Compound; System; Method; Remark; Nuclear quadrupole coupling constant C_Q of ⁶⁷Zn [MHz]
InGaZnO4 in the amorphous state; "Zn atom (bonded to 5 O; 2.49 Å from the defect) at interstitial H (charge -1; as a hydroxyl; nearest metals Zn at 2.4 Å, Zn at 2.5 Å, Ga at 2.5 Å, Ga at 2.5 Å and In at 2.8 Å)"; HSE06 on r²SCAN geometries; "such values missed their lab check; a learned potential made the glass; metals trap two of the electrons, and in HSE06 such forms are almost never as stable as charge +1"; -17.4